With DFT (r2SCAN), we obtain for the (11-22) facet of hexagonal MgLa3Sb5 (P6_3/mcm) a surface energy of 0.59 J/m².
Calculations on the (101) facet of monoclinic NiCa4O5 (C2/m) with DFT (r2SCAN) yield a surface energy of 0.77 J/m².
Calculations on the (100) facet of galena (PbS) with DFT (r2SCAN) yield a surface energy of 0.25 J/m².
With r2SCAN+rVV10, we obtain for the (203) facet of orthorhombic Sb2Te3 (Pnma) (remark: perhaps lowered by a distortion) a surface energy of 0.25 J/m².
With DFT (r2SCAN), we obtain for the (211) facet of tetragonal Ni4ZrDy3B16 (I-4m2) (spin-restricted) a surface energy of 2.33 J/m².
Calculations on the (20-23) surface of Y4AsSe3 (P63/mmc) with DFT-PBEsol yield a surface energy of 0.97 J/m².
With r2SCAN+rVV10, we obtain for the (22-1) facet of monoclinic Sn2In6Cd2AsP9 (P2) (remark: may be polar) a surface energy of 0.92 J/m².
Calculations on the (112) facet of tetragonal SnGa2ZnP4 (I-4) with DFT (r2SCAN) (remark: may be polar) yield a surface energy of 1.03 J/m².
Calculations on the (111) surface of Cu2In3Sn (Fmm2) with DFT-PBEsol yield a surface energy of 0.70 J/m².
With DFT (r2SCAN), we obtain for the (111) facet of tetragonal NiDyB4 (I4/mmm) (spin-restricted) a surface energy of 1.99 J/m².
With DFT (r2SCAN), we obtain for the (331) surface of ErNbRuOs (F-43m) a surface energy of 2.32 J/m².
Calculations on the (20-21) facet of hexagonal Al7Ga2As9 (P6_3cm) with r2SCAN+rVV10 (remark: may be polar) yield a surface energy of 1.15 J/m².
Calculations on the (111) surface of ScMoBC (Cmcm) with DFT-PBEsol yield a surface energy of 1.97 J/m².
Calculations on the (10-11) facet of trigonal Mg2SrAs2 (P-3m1) with r2SCAN+rVV10 yield a surface energy of 0.67 J/m².
With DFT (r2SCAN), we obtain for the (010) facet of monoclinic Nb4TiHfO8N4 (C2/m) a surface energy of 0.77 J/m².
With DFT (r2SCAN), we obtain for the (100) facet of triclinic GaInAuAgTe3Se (P1) (remark: perhaps lowered by a distortion) a surface energy of 0.32 J/m².
Calculations on the (010) facet of monoclinic Hf2LuCs3Ge3TeO16 (Cm) with DFT (r2SCAN) (remark: perhaps lowered by a distortion) yield a surface energy of 1.03 J/m².
With DFT (r2SCAN), we obtain for the (211) facet of tetragonal TbRb3F6 (I4/mmm) (remark: perhaps lowered by a distortion) a surface energy of 0.09 J/m².
With DFT (r2SCAN), we obtain for the (10-14) surface of SrCu2Be (R-3m) a surface energy of 0.94 J/m².
Calculations on the (11-20) facet of hexagonal Be6Co2B (P-62m) with DFT (r2SCAN) (remark: perhaps lowered by a distortion) yield a surface energy of 1.78 J/m².
With DFT (r2SCAN), we obtain for the (010) facet of monoclinic Ta3BiO9 (Pc) a surface energy of 0.88 J/m².
Calculations on the (0001) facet of hexagonal Mo2SiAs (P-6m2) with DFT (r2SCAN) yield a surface energy of 2.23 J/m².
With r2SCAN+rVV10, we obtain for the (021) facet of orthorhombic PaTe5 (Cmcm) a surface energy of 0.23 J/m².
Calculations on the (10-10) facet of hexagonal InTi2P (P6_3/mmc) with DFT (r2SCAN) yield a surface energy of 1.16 J/m².